Simulation summary

Calculations on Ca2HgC3N6 (space group C2/m) with r²SCAN yield a density of 3.845 g cm⁻³, a ⟨dNN⟩ of 1.536 Å, a lattice parameter a of 6.362 Å, a b-axis lattice constant of 10.96 Å, a cell length c of 5.378 Å and a lattice parameter β (conventional cell) of 112.6 °. Calculations on ordered ZrNb₂MoSi₁.₅Ge₀.₅ (space group C2) with r²SCAN yield a density of 7.492 g cm⁻³, a ⟨dNN⟩ of 2.619 Å, a lattice parameter a of 8.821 Å, a b-axis lattice constant of 8.782 Å, a cell length c of 5.166 Å and a lattice parameter β (conventional cell) of 90.05 °. With HSE06, we obtain for Cu2 Hf1 S4 Zn1 (space group Pmn2₁) a density of 5.128 g cm⁻³, a ⟨dNN⟩ of 2.342 Å, a lattice parameter a of 7.736 Å, a b-axis lattice constant of 6.618 Å, a cell length c of 6.315 Å and an average of the 4 shortest interatomic distances from the Hf site of 2.399 Å. Calculations on Au1 Fe1 Pt6 (space group I4/mmm) with PBEsol yield a density of 19.80 g cm⁻³, a ⟨dNN⟩ of 2.759 Å, a lattice parameter a of 5.543 Å, a cell length c of 7.769 Å and an average of the 12 shortest interatomic distances from the Au site of 2.763 Å. Calculations on AlB6P7 (space group R3) with HSE06 yield a density of 2.896 g cm⁻³, a ⟨dNN⟩ of 1.984 Å, a lattice parameter a of 8.706 Å, a cell length c of 8.089 Å and an average distance from the P site to its first coordination shell of 1.977 Å. Calculations on Cd1 Pd6 Sb1 (space group P4/mmm) with r²SCAN yield a density of 11.27 g cm⁻³, a ⟨dNN⟩ of 2.811 Å, a lattice parameter a of 5.646 Å, a cell length c of 4.034 Å and an average of the 12 shortest interatomic distances from the Cd site of 2.840 Å. With r²SCAN, we obtain for Li1 Pt8 (space group I4/mmm) a density of 19.52 g cm⁻³, a ⟨dNN⟩ of 2.699 Å, a lattice parameter a of 8.274 Å, a cell length c of 3.897 Å and an average of the 12 shortest interatomic distances from the Li site of 2.717 Å. Calculations on TaNb2WC4 (space group R-3m) (R-3m order with 40% unlike pairs) with r²SCAN yield a density of 11.32 g cm⁻³ and a ⟨dNN⟩ of 2.213 Å. With PBEsol, we obtain for Al2 Cu1 Ti2 (space group R3m) a density of 4.583 g cm⁻³, a ⟨dNN⟩ of 2.685 Å, a lattice parameter a of 2.856 Å and an average of the 6 shortest interatomic distances from the Cu site of 2.634 Å. With PBEsol, we obtain for Co1 S1 Se1 (space group Pmn2₁) (opposite spins on successive (110) layers) a density of 6.252 g cm⁻³ and a ⟨dNN⟩ of 2.271 Å. With r²SCAN, we obtain for Hf2 Pt3 Ru3 (space group Pmmm) a density of 16.72 g cm⁻³, a ⟨dNN⟩ of 2.775 Å, a lattice parameter a of 3.932 Å, a b-axis lattice constant of 3.932 Å, a cell length c of 8.002 Å and an average of the 12 shortest interatomic distances from the Ru site of 2.790 Å. With r²SCAN, we obtain for Cu4 Zn3 (space group I4/mmm) a density of 8.595 g cm⁻³, a ⟨dNN⟩ of 2.503 Å, a lattice parameter a of 2.951 Å, a cell length c of 19.98 Å and an average of the 13 shortest interatomic distances from the Cu site of 2.659 Å. With PBEsol, we obtain for FeHg2SeTe2 (space group C2/m) a density of 9.065 g cm⁻³. With r²SCAN, we obtain for Ba3 Br2 Sn1 (space group Immm) a density of 4.575 g cm⁻³, a ⟨dNN⟩ of 3.420 Å, a lattice parameter a of 5.035 Å, a b-axis lattice constant of 6.870 Å, a cell length c of 14.49 Å and an average of the 6 shortest interatomic distances from the Sn site of 3.413 Å. Calculations on Pt1 S8 Sn1 V2 (space group P2/m) with rVV10 yield a density of 4.677 g cm⁻³, a ⟨dNN⟩ of 2.428 Å, a lattice parameter a of 6.256 Å, a b-axis lattice constant of 3.498 Å, a cell length c of 10.91 Å and a lattice parameter β (conventional cell) of 90.38 °. Measurements on unstrained CoFe (wairauite, Pm-3m) find a density of 8.23 g/cm³ (calculated from X-ray cell). With PBEsol, we obtain for B2 CoFe (biaxial ε∥ = +1.5%, (110) plane) a density of 8.530 g cm⁻³, a ⟨dNN⟩ of 2.419 Å, a min. Co–1NN distance of 2.419 Å, a longest center-to-vertex distance in the Co coordination polyhedron of 2.460 Å and a lattice strain Δd/d0 of the (110) planes of -1.097 %.